HSE06 predicts that TlCuZnS2 [I-4m2] has a calculated least direct gap of 1.97 eV.

HSE06 with spin-orbit coupling gives KP8 [P1] a calculated band gap of 2.2 eV.

r2SCAN, of the electrons alone, at long wavelengths gives scheelite-type ScVO4 [I4_1/a] a refractive index of 2.352 and a birefringence of 0.166.

r2SCAN+U gives Rb2KCoF6 [Fm-3m] (no spin) a formation energy of -2.7 eV per atom.

linear response in PBEsol gives BaTl3 [Cmcm] an electron-phonon coupling λ of 0.72.

vdW-DF-cx predicts that HoSI [Pmmn] has a formation energy of -1.8 eV per atom.

r2SCAN gives AlB2-type YbB2 a density of 9.32 g/cm³, an energy above competing phases of 16 meV/atom, a cohesive energy of 5.30 eV/atom and a states at Fermi level of 1.57 per eV per atom. As measured, it has a density of 9.47 g/cm³ (hexagonal, theoretical density).

HSE06 gives LuMg2TaO6 [R3] a volume of 11 Å³ per atom.